Formula & Symmetry & Case & Theory & Remark & Result \\
\hline
Sr10Si10O & C2/m & neutral nitrogen interstitial, 42-atom cell & HSEsol & - & density of states within about 0.4 eV of the Fermi energy 0.187 states/eV per atom \\
Sr2Zn4Ga3Ge & C222 & neutral germanium on the gallium site (4-fold site), 30-atom cell & DFT (r2SCAN) & - & mean outward displacement of first-shell atoms from the defect site 0.000 angstrom; displacement d_max of the most displaced host atom 0.076 angstrom \\
purple plague (AuAl2) & Fm-3m & Sb substituting for Al, 1 in 16 & DFT (r2SCAN) & - & density of states within about 0.4 eV of the Fermi energy 0.246 states/eV per atom \\
Hf2TiSe4Te2 & C2/m & antimony dopant on a hafnium site, 1 in 6 & rVV10 & - & energy of substitution 3.08 eV \\
RbSnCl2I & P-1 & (110) surface, 18.4 Å film & HLE16 & - & theoretical smallest direct gap 3.229 eV \\
W2CoNi2Si4 & Imm2 & - & PET-OMat-S (machine-learned potential) & - & compression modulus 180 GPa \\
RaCa2As2 & P-3m1 & (11-20) slab, 7.3 Å film & HISS & - & EA 2.69 eV \\
BaCaZnSb2 & Cmc21 & neutral Sb vacancy (8-fold site), 30-atom cell, from the pure elements & r²SCAN+SOC & doubtful: it includes the strain energy of another functional's geometry & E_f 3.24 eV \\
HZO & P4/nbm & - & LAK & doubtful: it includes the strain energy of another functional's geometry & enthalpy of mixing ΔH_mix from the P4/nbm end members ZrO2 and HfO2 5.629 meV/atom \\
YTi2Al4 & I4/mmm & - & PET-OMat-S (machine-learned potential) & - & G_Hill 45.35 GPa; modulus of elasticity (Hill average) 115.0 GPa; C11 152.9 GPa; C12 60.26 GPa; C13 67.74 GPa; C33 82.47 GPa \\
SrPt2In2 & C2/m & (010) slab, 8.8 Å film & MACE-MPA-0 (machine-learned potential) & - & specific surface energy 0.79 J m-2 \\
TiPt5P & P4/mmm & tellurium dopant on a phosphorus site, 1 in 4 & DFT (r2SCAN) & - & density of states within about 0.4 eV of the Fermi energy 0.645 states/eV per atom \\
ferroelectric rubidium dihydrogen phosphate & Fdd2 & fluorine dopant on an oxygen site (next to 1 H and 1 P), 1 in 16 & WC & doubtful: it includes the strain energy of another functional's geometry & energy of substitution 3.02 eV \\
La3RhAl3Sn2 & P-62m & (10-10) slab, 6.4 Å film & r²SCAN+SOC & - & density of states within about 0.2 eV of the Fermi energy 0.741 states/eV per atom \\
Hf2Ni2AlSb & I-42d & (100) slab, 10.5 Å film & LDA+U & doubtful: it includes the strain energy of another functional's geometry & specific surface energy 2.17 J m-2 \\
PtAuAg2 & Pmm2 & - & DFT (r2SCAN) & - & cell parameter a 2.825 angstrom; b-axis lattice constant 4.100 angstrom; c lattice constant 5.767 angstrom \\
TaNbO5 & P21/m & (010) slab, 5.7 Å film & SevenNet-l3i5 (machine-learned potential) & - & specific surface energy 0.65 J m-2 \\
Ni3AuO & Pm-3m & - & r²SCAN+rVV10 & - & density of states within about 0.4 eV of the Fermi energy 1.227 states/eV per atom \\
Ca4Ag3Ge & R-3m & neutral boron interstitial, 32-atom cell & r²SCAN+SOC & - & density of states within about 0.4 eV of the Fermi energy 0.438 states/eV per atom \\
SrAuCuGe2 & I-4m2 & - & PET-OMat-S (machine-learned potential) & - & formation enthalpy -0.43 eV per atom \\
WZn6 & Fm-3m & chromium dopant on a tungsten site, 1 in 4 & DFT (r2SCAN) & doubtful & density of states within about 0.4 eV of the Fermi energy 0.271 states/eV per atom; net spin magnetic moment per cell 2.103 μB \\
Ca2Ir3Si & R-3m & neutral silicon vacancy, 24-atom cell & DFT-PBEsol & - & density of states within about 0.4 eV of the Fermi energy 0.708 states/eV per atom \\
ZrCo3Si2 & C2/m & neutral H interstitial, 36-atom cell & DFT (r2SCAN) & - & displacement d_max of the most displaced host atom 0.070 angstrom \\
marcasite iron disulfide & Pnnm & (100) slab, 11.0 Å film & SevenNet-0 (machine-learned potential) & - & specific surface energy 1.75 J m-2 \\